{"formula": "Ti5Se4", "sg": "I4/m, #87", "case": "indium-for-titanium substitution (12-fold site), 1 of 15 replaced", "xc": "r²SCAN-L", "density of states within about 0.4 eV of the Fermi level [states/eV per atom]": 0.724}
{"formula": "RhPdGa", "sg": "I4mm, #107", "case": "cobalt-for-palladium substitution, 1 of 9 replaced", "xc": "r2SCAN meta-GGA", "density of states within about 0.4 eV of the Fermi level [states/eV per atom]": 0.613, "spin polarisation near the Fermi level [%]": -7.67, "net spin moment of the cell [μB]": 2.27, "largest spin moment on one atom [μB]": 1.986}
{"formula": "VRh3", "sg": "Pm-3m, #221", "case": "hafnium-for-vanadium substitution, 1 of 8 replaced", "xc": "GGA-PBEsol", "density of states within about 0.4 eV of the Fermi level [states/eV per atom]": 0.724}
{"formula": "Zr3NbCu2", "sg": "P4/mmm, #123", "case": "tantalum-for-niobium substitution, 1 of 4 replaced", "xc": "HSE06 hybrid DFT", "remark": "doubtful: the result may owe much to the strain of another method's geometry", "density of states within about 0.4 eV of the Fermi level [states/eV per atom]": 0.871}
{"formula": "CaPtP", "sg": "P-3m1, #164", "case": "neutral platinum vacancy, 54-atom host supercell", "xc": "HSEsol", "remark": "doubtful", "density of states within about 0.4 eV of the Fermi level [states/eV per atom]": 0.433}
{"formula": "Ca3Rh", "sg": "Pnma, #62", "xc": "r2SCAN meta-GGA", "density of states within about 0.4 eV of the Fermi level [states/eV per atom]": 0.532}
{"formula": "Ag2NiO2", "sg": "R-3m", "case": "N substituting for O, 7.14% N", "xc": "r2SCAN meta-GGA", "density of states within about 0.4 eV of the Fermi level [states/eV per atom]": 0.326, "largest spin moment on one atom [μB]": 0.914}
{"formula": "TaNb2AlB8", "sg": "P6/mmm, #191", "case": "sulfur-for-boron substitution (site 2 of 2), 1 of 32 replaced", "xc": "HSE06 hybrid DFT", "density of states within about 0.4 eV of the Fermi level [states/eV per atom]": 0.241}
{"formula": "FeSi", "sg": "Pm-3m, #221", "case": "silver-for-iron substitution, 6.25% Ag doping", "xc": "DFT-LDA", "remark": "doubtful", "density of states within about 0.4 eV of the Fermi level [states/eV per atom]": 0.519}
{"formula": "La2Zn6Ge3", "sg": "P-62m, #189", "case": "gallium-for-zinc substitution (7-fold site), 1 of 18 replaced", "xc": "DFT-LDA", "density of states within about 0.4 eV of the Fermi level [states/eV per atom]": 0.232}
{"formula": "Sr2Au4Ga3Al", "sg": "C222, #21", "case": "silver-for-gold substitution (site 3 of 3), 1 of 12 replaced", "xc": "r2SCAN meta-GGA", "density of states within about 0.4 eV of the Fermi level [states/eV per atom]": 0.407}
{"formula": "Cd3HgS4", "sg": "Pm-3m, #221", "xc": "r2SCAN meta-GGA", "density of states within about 0.4 eV of the Fermi level [states/eV per atom]": 0.126}
{"formula": "6R-TaSe2", "sg": "R3m", "xc": "DFT-LDA", "density of states within about 0.4 eV of the Fermi level [states/eV per atom]": 0.554}
{"formula": "Pd2ZnIn", "sg": "Fm-3m, #225", "case": "neutral palladium vacancy, 32-atom host supercell", "xc": "DFT-LDA", "density of states within about 0.4 eV of the Fermi level [states/eV per atom]": 0.339}
{"formula": "BaSr2CaMg4Co4Ga8", "sg": "I4/mmm, #139", "xc": "r²SCAN+rVV10", "density of states within about 0.4 eV of the Fermi level [states/eV per atom]": 0.520}
{"formula": "ScAl2Si2", "sg": "P-3m1", "case": "Mn substituting for Sc, 11.1% Mn", "xc": "BEEF-vdW", "density of states within about 0.4 eV of the Fermi level [states/eV per atom]": 0.333, "spin polarisation near the Fermi level [%]": -4.63, "net spin moment of the cell [μB]": 4.274, "largest spin moment on one atom [μB]": 3.777}
{"formula": "TiRhCo2", "sg": "P4/mmm, #123", "case": "neutral titanium antisite on the rhodium site, 32-atom host supercell", "xc": "OFR2", "density of states within about 0.4 eV of the Fermi level [states/eV per atom]": 1.196}
{"formula": "Ti2Ir6B", "sg": "P4/mmm, #123", "case": "neutral iridium antisite on the titanium site, 36-atom host supercell", "xc": "GGA-PBEsol", "density of states within about 0.4 eV of the Fermi level [states/eV per atom]": 0.598}
{"formula": "LaY2Pd9", "sg": "P4/mmm, #123", "case": "scandium-for-yttrium substitution, 1 of 4 replaced", "xc": "r²SCAN+SOC", "density of states within about 0.4 eV of the Fermi level [states/eV per atom]": 0.437}
{"formula": "HfTa2Nb3N6", "sg": "P-6m2, #187", "case": "neutral hafnium antisite on the tantalum site, 48-atom host supercell", "xc": "HSE06 hybrid DFT", "density of states within about 0.4 eV of the Fermi level [states/eV per atom]": 0.154}
{"formula": "InAlPSb", "sg": "P3m1, #156", "case": "neutral phosphorus antisite on the antimony site, 36-atom host supercell", "xc": "MS-B86bl", "density of states within about 0.4 eV of the Fermi level [states/eV per atom]": 0.054}
{"formula": "TiHfCN", "sg": "P4mm, #99", "case": "vanadium-for-titanium substitution (next to 5 C and 1 N), 1 of 12 replaced", "xc": "OFR2", "density of states within about 0.4 eV of the Fermi level [states/eV per atom]": 0.305}
{"formula": "NbCo4Ni", "sg": "F-43m, #216", "case": "neutral nickel antisite on the cobalt site, 24-atom host supercell", "xc": "DFT-LDA", "density of states within about 0.4 eV of the Fermi level [states/eV per atom]": 1.538, "spin polarisation near the Fermi level [%]": -50.06, "net spin moment of the cell [μB]": 14.34, "largest spin moment on one atom [μB]": 0.980}
{"formula": "Cs2NbCl4I2", "sg": "I4/mmm, #139", "case": "neutral iodine vacancy, 36-atom host supercell", "xc": "GGA-PBEsol", "density of states within about 0.4 eV of the Fermi level [states/eV per atom]": 0.825}